- rhombohedral Bi₈Te₃(0001) surface [R-3m, no. 166], outermost layer Te, subsurface Bi and, on the other side, outermost layer Bi, subsurface Bi, Bi, Bi and Bi: r²SCAN+rVV10 mean specific surface energy 0.23 J/m2, tensile surface stress averaged over both faces and all in-plane directions 0.6 N/m
- HoPdIn [P-62m], (11-21) surface, ending in PdIn over Ho and, on the other side, ending in 2 Pd over 2 Ho: r2SCAN meta-GGA mean specific surface energy 1.16 J/m2, tensile surface stress averaged over both faces and all in-plane directions 1.1 N/m
- antiperovskite Mn3CuN [Pm-3m], (100) surface, ending in MnCu over Mn2N and, on the other side, ending in Mn2N over MnCu: r2SCAN meta-GGA mean specific surface energy 1.56 J/m2, tensile surface stress averaged over both faces and all in-plane directions 0.8 N/m
- orthorhombic SZO (SrZrO₃) [Cmcm, no. 63], (010)-oriented surface, outermost layer O, subsurface Zr₂O₂ and, on the other side, outermost layer Sr₂O₂, subsurface O: r2SCAN meta-GGA mean specific surface energy 1.26 J/m2, occupied surface-state level above the bulk VBM 0.73 eV, onset of empty surface states below the bulk CB edge 0.39 eV, tensile surface stress averaged over both faces and all in-plane directions 1.6 N/m
- thiospinel nickel cobalt sulfide(111) surface, outermost layer Co, subsurface Ni and, on the other side, outermost layer Ni, subsurface 3 S: r2SCAN meta-GGA mean specific surface energy 1.18 J/m2, tensile surface stress averaged over both faces and all in-plane directions 0.0 N/m
- chalcopyrite AgGaSe2 [I-42d], (101) surface, ending in Se over Ga and, on the other side, ending in Ag over Se: r²SCAN+rVV10 mean specific surface energy 0.49 J/m2, tensile surface stress averaged over both faces and all in-plane directions 0.1 N/m
- C15 ZrW₂(111) surface, outermost layer W, subsurface Zr and, on the other side, outermost layer Zr, subsurface 3 W: r2SCAN meta-GGA mean specific surface energy 3.25 J/m2, tensile surface stress averaged over both faces and all in-plane directions 1.9 N/m
- monoclinic HgCd₂S₃(33-1) surface [Cc, no. 9], outermost layer HgCd₂S₃, subsurface HgCd₂S₃: r²SCAN+rVV10 mean specific surface energy 0.51 J/m2, tensile surface stress averaged over both faces and all in-plane directions 0.1 N/m